Calculated properties

GGA-PBEsol run on GeBiSbTe4, sheet finished: electron affinity = 4.33 eV
PBEsol+U run on AgBiCrMoO8 in I-4, no. 82 finished: electron effective mass = 1.63 m_e
GGA-PBE run on Fe7NiB4 in Amm2 finished: volume = 9.0 Å³/atom
GGA-PBE run on TaMoCN in P3m1, no. 156 finished: lattice constant a = 2.934 Å, lattice constant c = 5.787 Å, density = 11.66 g/cm³, mean distance to the nearest neighbour = 2.199 Å, shortest distance between two atoms = 2.184 Å